Simulation summary

Calculations on one H2 molecule in amorphous phase of MgAl2O4 (at one cell's bottleneck, in a ring of 3 Al, 1 Mg and 4 O atoms, centred 1.68 Å from the nearest atom of the undisturbed glass, closest contact H to Al 1.89 Å) with r2SCAN on r2SCAN+rVV10 geometries (remark: not checked against measurements; a learned potential made the glass) yield an activation energy for permeation, from the gas phase to the top of the easiest path through the glass of 2.07 eV and a migration energy Em (deepest site to the peak of the lowest-barrier path across the glass) of 1.66 eV.